DFT results

With vdW-DF-cx, we obtain for SrAg2GeO4 (space group I222) a computed band gap of 0.00 eV.

Calculations on Ge6H14O5 (space group C2) (at 3 GPa) with r2SCAN yield a computed band gap of 3.76 eV.

With HSE06, we obtain for indium (space group Pm-3n) a computed band gap of 0.00 eV. Measurements on In (I4/mmm) find a band gap of 0 eV (a metal, no gap).

Calculations on MnFe5CoNi (space group Immm) (-1.5% biaxial strain in the (001) plane) with r2SCAN yield a computed band gap of 0.00 eV.

With PBEsol, we obtain for NaCaHfNbO6 (space group F-43m) a computed band gap of 2.50 eV.

Calculations on Sn3Te2Se (space group R32) with HSE06 yield a computed band gap of 0.00 eV.

Calculations on Li2BaPH (space group Cmcm) with GW (G0W0 from HSE06) yield a computed band gap of 2.44 eV.

With TM, we obtain for AlSiTaO6 (space group P42nm) a computed band gap of 2.45 eV.